With DFT (r2SCAN), we obtain for an O atom (bonded to 1 Ga and 2 Zn at 1.80 to 1.95 Å) in In-Ga-Zn oxide (amorphous, 3:2:1 metal atomic ratio) (melt-quench model no. 6, without defects) (remark: such values missed their lab check; a learned potential made the glass; the sign means little, as η is near 1) a ¹⁷O quadrupole coupling constant (C_Q) of -4.18 MHz and a quadrupolar asymmetry of 0.93.
With PBEsol on HSE06 geometries, we obtain for the F_O–Ta_Hf complex in ordered Hf₀.₅Zr₀.₅O₂ in Pc, monoclinic (polar orthorhombic phase, Hf and Zr in alternate (001) planes, charge -1, spin 1/2, on the O site with 2 Hf and 2 Zr at a mean 2.19 Å, about C1 symmetry, nucleus: Zr with 6 O at 1.99 to 2.29 Å and 1 F at 2.33 Å, 3.88 Å from the atom with the most spin) (remark: hardly checked against measurements for such a metal; this charge is never the stable one; the isotropic part is numerically unsure by about 3 MHz; the isotropic part lacks core polarization) an isotropic component of the ⁹¹Zr hyperfine tensor of -8.06 MHz.
Calculations on Hᵢ in bromellite (BeO) (total spin moment of 0 μB in the +1 charge state and 1 μB in the 0 charge state, with a metastable structure in the 0 charge state) with HISS (remark: one charge is never the lowest (negative U)) yield an offset ΔQ of the potential energy curve minima for charge states +1 and 0 of 2.00 amu^½ Å and a maximum atomic displacement between charge states +1 and 0 of 0.40 Å.
With DFT (r2SCAN), we obtain for an O atom (bonded to 3 In and 1 Zn; 2.72 Å from the defect) at an O vacancy holding one H (charge -1; as H on metal; the missing O was bonded to 1 In and 3 Zn; nearest metals Zn at 1.3 Å, In at 2.0 Å, Zn at 2.1 Å, Zn at 2.3 Å and Zn at 3.1 Å) in amorphous In-Zn mixed oxide with a molar In-to-Zn ratio of 1:3 (remark: not checked against measurements; a learned potential made the glass; it may ionize in a larger cell; metals trap two of the electrons, and in HSE06 such forms are almost never as stable as charge +1; without the cell's charged background, about 0.2 eV higher per unit of positive charge; with the core hole its sign may differ) an initial-state O 1s core-level binding energy shift relative to the O average in the defect-free film of -0.08 eV and an initial-state O 1s core-level binding energy shift relative to the same atom in the defect-free structure of -0.09 eV.
Calculations on the Sc_Mg–Hᵢ complex in rock-salt MgO (charge +1, spin 1/2, about C3v symmetry, nucleus: O with 1 H at 1.98 Å, 5 Mg at 2.08 to 2.23 Å and 1 Sc at 2.13 Å, 1.98 Å from the atom with the most spin, mean of 3 alike) with hybrid DFT (HSE06) (remark: this charge is never the stable one) yield a smallest-magnitude principal value of the ¹⁷O hyperfine tensor of -39.2 MHz, an intermediate-magnitude principal value of the ¹⁷O hyperfine tensor of -39.4 MHz, a largest-magnitude principal value of the ¹⁷O hyperfine tensor of -89.4 MHz and a core-polarization contribution to the ¹⁷O isotropic hyperfine coupling constant of 13.3 MHz.
With hybrid DFT (HSE06), we obtain for Al on C's site next to O on C's site in C in Fd-3m (charge -2, spin 1/2, about C1 symmetry, nucleus: C with 3 C at 1.47 to 1.54 Å and 1 Al at 2.21 Å, 2.92 Å from the atom with the most spin) an isotropic ¹³C hyperfine coupling constant of 29.6 MHz, a ¹³C anisotropic hyperfine parameter b (A∥ = a + 2b) of 4.81 MHz, a net spin within the atom's Voronoi cell of 0.038 electrons, a s-projected spin magnetization within the atom's PAW sphere of 0.005 electrons and an integrated p spin density inside the atomic PAW sphere of 0.024 electrons.
Calculations on the reaction AlH3Cl* + Cu* → AlH2Cl* + CuH* on Al/Cu-terminated η2-CuAl(001) (axes b < c < a) with harmonic transition-state theory on RPBE//rev-vdW-DF2 (remark: no saddle was found on the path) yield a log10 of the forward rate constant in s⁻¹ at 200 °C, per site at unit coverages of 6.4, a log10 of the forward rate constant in s⁻¹ at 300 °C, per site at unit coverages of 7.6, a log10 of the forward rate constant in s⁻¹ at 400 °C, per site at unit coverages of 8.4 and a lg(k_rev/s⁻¹) at 300 °C, site-normalised, unit coverages of 4.5.
With hybrid DFT (HSE06), we obtain for an As-vacancy defect close to the HfO₂-on-GaAs(001) interface (GaAs termination: Ga) (GaAs side of interface 1 (upper cation-terminated (001) face, against HfO₂), 7.6 Å deep, coordinated by 4 Ga) (remark: one site in one model; this method missed its lab check) a trap energy E_T − E_V for the +1/-1 transition, with respect to the GaAs valence band of 0.60 eV, an E_CBM(GaAs) − ε(+1/-1) of 0.65 eV, a +1/-1 CTL referenced to the VBM of amorphous HfO₂ of 2.75 eV and a thermodynamic transition level (+1/-1), energy below the conduction band minimum of amorphous HfO₂ of 2.80 eV.
Calculations on a single V adatom on bare α-quartz SiO2(0001), closed by siloxane bridges with transition-state theory on PBEsol (remark: the same calculation in r2SCAN+rVV10 missed its lab check on barriers; the search for paths was incomplete; a saddle lies slightly off the traced path; the prefactor is assumed, and may be tenfold off) yield a site-to-site jump frequency per path along the second-easiest direction at 25 °C of 2.1e+08 s⁻¹, a site-to-site jump frequency per path along the second-easiest direction at 100 °C of 2.1e+09 s⁻¹, a site-to-site jump frequency per path along the second-easiest direction at 250 °C of 3.1e+10 s⁻¹ and a site-to-site jump frequency per path along the second-easiest direction at 400 °C of 1.5e+11 s⁻¹.
With r2SCAN+rVV10, we obtain for a Ti atom (in Cl2Ti; bonded to 2 Cl, and to 3 N of the surface) of the adsorbed product of the step N-TiCl3* + H → N-TiCl2* + HCl (earlier: TiCl4 binds at N-H and loses Cl as HCl) on TiN(111) with NH adsorbed at 100% of the lattice positions that the next N atoms would occupy (surface coverage 1.08 nm⁻²) (remark: an idealized termination; the product may have lower forms) an internuclear distance of the titanium-chlorine bond of 2.34 Å, a distance from Ti to the nearest surface N atom of 1.83 Å, a d_max(Ti–N_surf) of 2.10 Å and a vertical distance above the highest heavy atom of the adsorbate-free surface of 1.2 Å.
With r2SCAN ΔSCF on r2SCAN+rVV10 geometries, we obtain for an O atom (in HO2; bonded to H and O, and to In of the surface) of the adsorbed product of the step OH* + H2O2 → OOH* + H2O on hydroxylated bixbyite In2O3(111), with 3.4 bridging OH per nm² (coverage 0.56 per nm²) (remark: not checked against measurements; the product may have lower forms) an initial-state term of the O 1s core-level binding-energy shift relative to O with H and O neighbours in gaseous H₂O₂ of 0.11 eV.
Calculations on the gas-phase reaction AlMeCl2 + HF → AlMeFCl + HCl with transition-state theory on r2SCAN-D4//PBE0-D3(BJ) (remark: not checked against measurements; the saddle lies below the separated products; the reactants first form a complex; the barrier from the reactants' complex may be much higher) yield a lg(k′/s⁻¹) at 400 °C and 100 Pa coreactant partial pressure, pseudo-first-order of 6.6.
With r2SCAN + Kubo-Greenwood on PBEsol geometries, we obtain for randomly placed Ar atoms on Co sites in CoSi2 in Fm-3m (5.8 per 100 lattice sites, or 17% of the Co sites, atoms at rest, averaged over directions) (remark: the lattice partly rebuilt itself on relaxing; a cell changed shape, which a film might not allow) a residual (zero-temperature) resistivity of 281 μΩ cm and a ρ_res/c (c = defect concentration) of 48 μΩ cm per % of sites.
Calculations on the reaction Ru(CH2CHCH2)2(cod)* + O* → Ru(CH2CHCH2)2* + cyclo[CH(O)CH2CH2CHCHCH2CH2CH]* on Ru(0001) precovered with 7.5 O per nm² (1.59 nm² cell, cod: 1,5-cyclooctadiene) with harmonic transition-state theory on optB88-vdW//rev-vdW-DF2 (remark: the same calculation in rev-vdW-DF2 missed its lab check on clean surfaces' barriers; only an estimate, as no saddle converged; may be too fast, as any rise to the separated fragments isn't counted) yield a log10 of the forward rate constant in s⁻¹ at 200 °C, per site at unit coverages of -22.5, a log10 of the forward rate constant in s⁻¹ at 300 °C, per site at unit coverages of -16.0 and a log10 of the forward rate constant in s⁻¹ at 400 °C, per site at unit coverages of -11.4.
Calculations on the product complex of the gas-phase abstraction Rh(Me-amd)(CO)2 + O → Rh(CH3NC(CH3)NCH2)(CO)2 + OH (triplet; Me-amd: N,N'-dimethylacetamidinate) with ωB97M-V//ωB97X-D3(BJ) (remark: not checked against measurements) yield an enthalpy minus the summed enthalpies of the isolated reactants, all at 298 K of -191.8 kJ mol⁻¹.
With r2SCAN+rVV10 on rescaled r2SCAN geometries, we obtain for N trapped at a vacancy of V in VSi2 in P6222 (N next to 4 Si, including the vacancy's formation, N taken from N2 gas, removed V referred to the pure element) (remark: not checked against measurements) a solution energy without ZPE correction of 4.25 eV and an impurity solution energy after r2SCAN zero-point correction of 4.26 eV.